DFT results

Ga6 Hf1 Mg1 (space group P4/mmm) / AM05 / density of states N(E) averaged over approximately E_F ± 0.2 eV: 0.348 states/eV per atom